## initially bare 4H-SiC(11-20), after adsorbing 7.5 Br per nm², 1.07 nm² cell
r2SCAN+rVV10 results
remark: this method missed its lab check on level shifts
E_vac(modified) − E_vac(unmodified), each relative to the potential deep in the slab: 0.38 eV

## non-crystalline In–Ga–Zn oxide with [In]:[Ga]:[Zn] = 1:1:2, O atom (bonded to 2 In and 2 Zn; 2.90 Å from the defect) at an O vacancy with one H 3.4 Å away (charge -1; as H on metal; the missing O was bonded to 1 Ga and 3 Zn; the metals nearest to the vacant site are Zn at 1.5 Å, Ga at 1.6 Å, Zn at 2.8 Å, Zn at 3.3 Å and Zn at 3.4 Å)
r2SCAN meta-GGA results
remark: not checked against measurements; a learned potential made the glass; metals trap two of the electrons, and in HSE06 such forms are almost never as stable as charge +1; without the cell's charged background, about 0.2 eV higher per unit of positive charge; with the core hole its sign may differ
initial-state chemical shift of the O 1s binding energy from its mean in the defect-free film: 0.28 eV
initial-state contribution to the O 1s binding energy shift, referenced to the same atom with no defect present: 0.20 eV

## HCOOH* → HCO* + OH* on (CH₃)₃CN-precovered Mo(321) (3.0 (CH₃)₃CN/nm²), A = 1.67 nm²
RPBE//rev-vdW-DF2 results
remark: the layer rearranges into a lower form than its reference; the layer has a lower arrangement that the search missed; counts from the reactant's rearranged layer; the top may be too high, as its layer is in a higher form than the reactant's; the search may have missed a lower arrangement of the layer
ETS − EIS, with the adsorbed reactant as initial state: 0.37 eV

## one W adatom on strained Au(111) (εxx = εyy = +1.5%)
DFT (PBEsol) results
remark: not checked against measurements; the adatom is metastable, as it's lower once it enters or rearranges the surface
minimum activation energy for surface diffusion by hopping: 0.138 eV
activation energy for adatom exchange with a surface atom: 0.244 eV

## monoclinic HfO₂ (P2₁/c), Mg–Cu defect pair (Mg_Hf–Cuᵢ), charge +2, spin 1/2, about C1 symmetry, nucleus: O with 3 Hf at 2.05 to 2.14 Å, 2.64 Å from the atom with the most spin
r2SCAN on HSE06 geometries results
nuclear quadrupole coupling constant of ¹⁷O: -1.82 MHz
net unpaired spin inside the atomic Voronoi polyhedron: 0.111 electrons

## Er-doped antipolar orthorhombic Pbca HfO₂ with 6.25% Er on the cation sites and 1.56% charge-compensating O vacancies on the O sites, polar-phase (111) in-plane lattice, ε∥ = 0%, this phase in its lowest-energy epitaxial orientation, single quasirandom Hf₃₀Er₂O₆₃ supercell
r2SCAN meta-GGA results
remark: not checked against measurements
smallest pseudocubic lattice constant: 5.051 Å
intermediate axis length of the pseudocubic unit cell: 5.084 Å
largest of the three pseudocubic cell lengths: 5.238 Å

## outward N diffusion at W(100), 1.2 N/nm², most stable site at 2.15–4.3 Å depth → most stable site at depth ≤ 2.15 Å
r2SCAN+rVV10 on rescaled rev-vdW-DF2 geometries results
remark: the same calculation in rev-vdW-DF2 missed its lab check
ZPE-uncorrected overall barrier: 0.93 eV

## diamond cubic Si (Fd-3m), S on Si's site next to Zn on Si's site, charge +1, spin 1/2, about Cs symmetry, nucleus: S with 3 Si at 2.34 to 2.35 Å and 1 Zn at 2.59 Å, part of the defect, 4.03 Å from the atom with the most spin
DD-PBE0 on HSE06 geometries results
remark: probably depends on the cell's size
³³S nuclear quadrupole coupling constant: 16.9 MHz
net unpaired spin inside the atomic Voronoi polyhedron: 0.006 electrons

## a-Ga-Zn-O (cation ratio Ga:Zn = 2:1), Ga atom (bonded to 4 O; 3.21 Å from the defect) at an O vacancy holding two H (charge 0; as two H on metals; the missing O was bonded to 2 Ga and 1 Zn; nearest metals Ga at 1.7 Å, Ga at 1.9 Å, Zn at 2.0 Å, Zn at 3.0 Å and Ga at 3.1 Å)
r2SCAN meta-GGA results
remark: not checked against measurements; a learned potential made the glass; with the core hole its sign may differ
initial-state chemical shift of the Ga 1s binding energy from its mean in the defect-free film: 0.25 eV
initial-state contribution to the Ga 1s binding energy shift, referenced to the same atom with no defect present: 0.03 eV

## amorphous In-Ga-Zn oxide (In:Ga:Zn = 2:1:3), O atom (bonded to 2 In, 1 Ga and 1 Zn; 3.47 Å from the defect) at interstitial H (charge -1; as H on metal; nearest metals Zn at 1.6 Å, Zn at 1.7 Å, Zn at 2.8 Å, Zn at 2.8 Å and Ga at 3.0 Å)
HSE06 on r2SCAN geometries results
remark: such values missed their lab check; a learned potential made the glass; usually not the lowest form at this charge; the sign means little, as η is near 1
¹⁷O quadrupole coupling constant (C_Q): -1.36 MHz

## Ga–O bond cleavage in Ga(OH)F(H₂O)-OGa(OH)₂(H₂O) (a cluster model of Ga₂O₃) by HF₂⁻ in aqueous solution, extra explicit waters: 3, etchant: 1 M, path: new group binds to the metal first
PBE0-D3(BJ)/SMD//B3LYP-D4 results
remark: this method missed its lab check; includes the metal's uptake of water; the metal may hold too few waters; forms with a further bridge, which can be much lower, were left out
ΔG(separated reactants → product complex) at 25 °C: -30.7 kJ mol⁻¹

## surface reaction WOF₄_ad → WF₄_ad + O_ad on Si-terminated WSi₂(112) (tetragonal phase) in the presence of 6.4 coadsorbed Cl per nm², A = 1.24 nm²
RPBE//rev-vdW-DF2 results
remark: the layer has a lower arrangement that the search missed; the saddle has no imaginary mode on a rigid slab; the surface itself rearranges; may include a further rebuilding of the surface; it binds differently on the clean surface; the clean surface's value is doubtful
ΔΔE_TS (covered − clean, each vs. gas phase): 1.28 eV